Calculated properties

[DFT-r2SCAN] MoKLiO₄ (space group I-4): lowest optical-branch frequency at the BZ center (negative for an imaginary mode) = 68.95 cm-1, average high-frequency dielectric constant = 2.360, static refractive index n(0) averaged over directions = 1.536, signed birefringence (nε − nω) = 0.008
[DFT-PBEsol] Zr₂Hf₂N₃ (space group I4/mmm): volume = 13.3 Å3/atom